Relaxed structures from a DFT study of Si on Y's site next to Zr on Y's site in Y2O3 (Ia-3); on the Y site with 6 O at a mean 2.28 Å and the Y site with 6 O at a mean 2.28 Å

They can include metastable forms, forms that only their symmetry keeps from distorting, and reference structures, such as a clean host or a free molecule. Many lattices were held, and may come from another functional. Learned potentials proposed many of the starting structures, and made any amorphous part.

A supercell with the defect (96 O, 1 Si, 62 Y and 1 Zr atoms, charge +1, net moment 1 μB), relaxed in HSE06:
160
Lattice="0 -10.6089 -10.6089 -10.6089 10.6089 0 10.6089 0 -10.6089" pbc="T T T"
O 6.803 -6.688 -20.174
O 9.546 -9.186 -19.824
O 1.327 -1.008 -19.719
Y 7.619 -5.301 -18.562
Y -2.314 0.01 -18.546
Y 5.301 -2.641 -18.23
Y 0.026 2.628 -18.24
O 9.24 -6.342 -17.393
O 3.933 -4.254 -17.402
O 1.379 1.04 -17.369
O 6.358 -6.79 -17.29
O 1.045 -3.808 -17.285
O -1.068 -1.493 -17.295
O 6.799 -3.914 -16.954
O 3.813 -1.375 -16.978
O -1.5 1.381 -16.946
Y 7.956 -7.607 -15.911
Y 5.31 -5.304 -15.915
Y 2.656 -3 -15.911
Y -2.656 -2.321 -15.908
Y -0.006 -0.002 -15.9
Y 2.65 2.305 -15.903
O 3.819 -6.73 -14.859
O -1.486 -3.93 -14.874
O 1.485 -1.388 -14.868
O -3.897 1.374 -14.868
O 9.139 -3.895 -14.846
O 4.263 -3.832 -14.528
O -4.279 -1.5 -14.536
O 6.392 -1.482 -14.518
O 1.041 1.485 -14.523
O -1.042 3.832 -14.532
O 6.672 -6.365 -14.402
O 1.384 -4.28 -14.408
O -1.399 -1.05 -14.418
O 3.936 1.044 -14.42
O 3.735 -9.723 -14.285
Y 5.284 -7.946 -13.589
Y -0.003 -2.66 -13.61
Y -2.299 -5.325 -13.256
Y 2.998 -5.33 -13.252
Y -3.024 -0.003 -13.268
Y 2.305 -0.001 -13.261
Y 7.644 -0.02 -13.253
Y -2.302 5.313 -13.263
Y 0.062 -8.023 -12.992
Y -5.317 -2.671 -12.936
Y 5.307 -2.657 -12.916
Y -0.003 2.654 -12.913
O 1.869 -9.586 -12.295
O -6.901 -0.937 -12.326
O 1.395 -6.469 -12.1
O -3.942 -4.25 -12.113
O 6.685 -4.253 -12.085
O 3.934 -1.045 -12.102
O -1.397 1.043 -12.111
O 1.379 4.278 -12.113
O 4.262 -6.808 -11.975
O -1.048 -3.83 -11.993
O 1.044 -1.489 -11.996
O -4.276 1.487 -11.997
O 6.424 1.485 -11.995
O 4.264 3.829 -11.989
O -1.065 6.781 -11.999
O -1.474 -6.728 -11.666
O 3.809 -3.936 -11.66
O -3.899 -1.381 -11.666
O 6.809 -1.377 -11.652
O 1.486 1.387 -11.653
O -1.488 3.926 -11.648
Y 2.636 -7.691 -10.598
Y -5.303 -5.297 -10.603
Y -0.001 -5.334 -10.619
Y 5.293 -5.312 -10.608
Y -2.657 -3.002 -10.617
Y -8.034 -2.295 -10.614
Y 2.651 -2.307 -10.619
Y -5.312 0.037 -10.604
Y -0.001 0 -10.619
Y 5.315 0.004 -10.612
Y -2.651 2.307 -10.617
Y 7.99 2.3 -10.586
Y 2.653 3.006 -10.612
Y -0.003 5.309 -10.612
Y -2.648 7.614 -10.618
Zr -0.001 10.553 -10.571
O 1.488 -3.927 -9.569
O -1.496 -1.384 -9.579
O -6.771 1.376 -9.571
O 3.825 1.39 -9.572
O -3.82 3.921 -9.561
O 1.492 6.7 -9.555
O -1.432 9.3 -9.592
O -6.387 -1.482 -9.293
O 1.043 -6.773 -9.225
O -4.257 -3.809 -9.232
O 4.27 -1.49 -9.236
O -1.055 1.493 -9.238
O 1.042 3.826 -9.245
O -4.259 6.796 -9.228
O -1.379 -4.264 -9.135
O 1.384 -1.047 -9.14
O -3.938 1.023 -9.145
O 6.679 1.043 -9.109
O -6.714 4.227 -9.134
O 3.93 4.264 -9.122
O -1.384 6.378 -9.12
Y 0.008 -2.649 -8.314
Y -5.302 2.653 -8.302
Y 5.309 2.653 -8.297
Y -0.004 7.955 -8.287
Y 2.295 -5.304 -7.959
Y -7.639 0.029 -7.971
Y -2.297 -0.009 -7.963
Y 3.002 0.003 -7.983
Y -2.996 5.303 -7.957
Y 2.315 5.318 -7.964
Y 0 2.659 -7.628
Y -5.309 7.945 -7.619
O 1.385 1.028 -6.852
O -3.919 -1.044 -6.799
O -1.374 4.257 -6.795
O -6.7 6.364 -6.763
O -3.958 9.56 -6.781
O 1.068 -3.77 -6.655
O -1.013 -1.473 -6.682
O -6.352 1.492 -6.687
O 4.265 1.477 -6.653
O -4.252 3.808 -6.688
O -1.489 1.372 -6.36
O 1.508 3.942 -6.393
O -3.822 6.678 -6.356
O 3.774 -1.38 -6.347
O -9.119 3.936 -6.341
Y 0.001 -5.275 -5.295
Y -2.619 -2.299 -5.308
Y -5.297 0.001 -5.307
Y 5.285 -0.037 -5.32
Y 0.006 0.103 -5.296
Y 2.596 2.333 -5.338
Y -2.641 2.998 -5.297
Y -5.296 5.28 -5.306
Y 0.005 5.288 -5.293
Y -7.898 7.615 -5.283
O -3.788 1.367 -4.247
O 0.831 1.78 -4.222
O -6.799 3.925 -4.248
O -1.079 3.836 -3.897
O -6.33 6.776 -3.934
O -1.308 -1.02 -3.818
O -3.932 4.25 -3.817
O -9.212 6.482 -3.788
O 1.829 -1.03 -3.733
Y -5.29 2.647 -2.992
Y 0.013 -2.583 -2.887
Si 2.688 -0.011 -2.7
Y -7.61 5.311 -2.65
O -1.214 0.939 -1.377
O -6.808 6.736 -1.056
O -9.841 9.012 -1.075
